LiH3NI (P21), neutral hydrogen vacancy (VH) (site 3 of 3), cell size N_atoms = 24 by r2SCAN+D3(BJ) (remark: doubtful: differences from other cells or methods may come from unequal k-meshes, smearings or other settings) -> largest spin moment on one atom 0.314 μB